1. fluorinated wurtzite ZnO(10-10) (F coverage 11.9 nm⁻²), surface Zn atom (bonded to 3 F and O, and to Cl of the adsorbate; 1.3 Å below the adsorbate-free surface's top heavy atom) beside reacted AlMe2Cl (split into C2H6Al (on F, O and Zn) and Cl (on Zn)), coverage 0.75 per nm²: HSE06 ΔSCF on r2SCAN+rVV10 geometries (remark: its lab check passed, but had no case like this; the surface is metastable, as it has a lower form; its calibration, in a metal, may not carry over; other products may be lower) core-level Zn 2p3/2 binding energy (from the vacuum level of the adsorbate-free surface, calibrated to one measured line) 1028.68 eV